| formula | space group | system | theory | remark | result |
|---|---|---|---|---|---|
| CoNi2Zn | I4/mmm | - | MACE-MPA-0 (machine-learned potential) | - | incompressibility 173 GPa |
| CaLa2Zn | Immm | (001) surface, 18.4 Å film | N12 | - | surface energy per unit area 1.02 J/m² |
| orthorhombic ordered Ni4Zn0.5Hg2.5Ge | Amm2, No. 38 | - | PBEsol | - | mean atomic volume 13.9 Å³ per atom |
| CdHg2Te3 | Cmc21 | - | HSEsol | - | theoretical band gap E_g 0.50 eV |
| monoclinic AuAgS4 | P2/c, No. 13 | - | LC-ωPBE | - | onset energy of strong light absorption (abs. coeff. 10/μm) 6.177 eV; reflectivity R(λ = 589 nm) 17.20 %; 589 nm refractive index 2.418; k (589 nm) 0.000; 193 nm refractive index 4.492; k (193 nm) 1.141 |
| MnGaGe | P4/nmm | Cu substituting for Ge, 1 in 8 | rVV10 | doubtful: it includes the strain energy of another functional's geometry | ΔE_sub -0.03 eV |
| cubic ordered Hf0.25Zr0.75P | Pm-3m, No. 221 | neutral missing Zr atom, 32-atom cell, from the pure elements | MACE-MPA-0 (machine-learned potential) | - | E_f 2.35 eV |
| triclinic TaReS4 | P-1, No. 2 | Cl at the S position (site 3 of 4), 1 in 24 | r2SCAN+D3(BJ) | - | density of states within about 0.4 eV of the Fermi energy 0.237 states/eV per atom |